Simulation summary

Ti<sub>3</sub>Hf<sub>2</sub>C<sub>2</sub>N<sub>3</sub> (space group Cm), Si<sub>C</sub> defect (next to 3 Hf and 3 Ti), dopant: Si, 25% by GGA-PBEsol → near-Fermi-level density of states (DOS, window half-width ≈ 0.4 eV) 0.336 states/eV per atom
RuWO5 (space group Amm2), (010) surface, 3.9 Å film by GGA-PBEsol → electron work function 5.73 eV
Ru<sub>2</sub>PtAg (space group P3m1), Au<sub>Ru</sub> defect (site 5 of 6), dopant: Au, 5.56% by GGA-PBE → near-Fermi-level density of states (DOS, window half-width ≈ 0.4 eV) 0.767 states/eV per atom
PAsO4 (space group Pnma) by r2SCAN+D3(BJ) → calculated smallest valence-to-conduction band gap at the same k-point 5.494 eV
BaCdPF(100) surface (space group P4/nmm), t<sub>film</sub> = 10.9 Å by r2SCAN+D3(BJ) → surface energy per unit area 0.89 J/m^2
Mg<sub>2</sub>Zn(001) surface (space group C2/m), t<sub>film</sub> = 7.1 Å by GGA-PBEsol → mean nearest-neighbour (NN) spacing 2.752 Å, distance between the top and bottom atomic planes of the slab 5.636 Å, separation of the closest pair of atoms 2.588 Å
MgZn<sub>3</sub>O<sub>4</sub>(11-20) surface (space group R-3m), t<sub>film</sub> = 4.6 Å by GGA-PBE → electron work function 4.73 eV
AlN by HSE06@PBE → calculated energy band gap 5.47 eV [experimental value: band gap = 6.0 eV (direct)]
Pd<sub>3</sub>Ni (space group C2/c) by GGA-PBEsol → cell volume per atom 13.7 Å^3/atom
fluorite-type AuIn<sub>2</sub>(111) surface, t<sub>film</sub> = 3.8 Å by GGA-PBE (remark: doubtful: it includes the strain energy of another functional's geometry) → surface energy per unit area 0.47 J/m^2
VNiSi (space group F-43m), neutral V-on-Ni antisite, 24-atom cell, from the pure elements by WC (remark: doubtful: it includes the strain energy of another functional's geometry) → E<sub>f</sub> 0.66 eV
Ta<sub>8</sub>B<sub>3</sub>C (space group P422) by r²SCAN → cell volume per atom 13.4 Å^3/atom
BiSbSeTe<sub>2</sub> (space group R3m), nanosheet, 1-layer slab by HSE → calculated energy band gap 1.14 eV
Sn<sub>2</sub>S<sub>3</sub>Se (space group P-1), neutral S<sub>Sn</sub> defect (site 3 of 3), 24 atoms per supercell by HSE03 → calculated largest eigenvalue gap in the neighborhood of the Fermi level 1.215 eV, calculated E<sub>LUMO</sub> − E<sub>HOMO</sub> 1.215 eV
MgZnSe<sub>2</sub>(11-20) surface (space group R3m), t<sub>film</sub> = 12.2 Å by PET-OMAD-S (machine-learned potential) → surface energy per unit area 0.41 J/m^2
LuTlAsCl (space group R3m), nanosheet, 4L by PBE+D3(BJ) → mean nearest-neighbour (NN) spacing 2.818 Å, distance between the outermost atomic planes 29.31 Å, mean interlayer distance 8.117 Å